Task: estimate the PBE result for RbSbF6 [P63mc].
Answer: ρ 2.00 g/cm3, formation energy with respect to competing phases 32 meV/atom and atomization energy per atom 3.82 eV per atom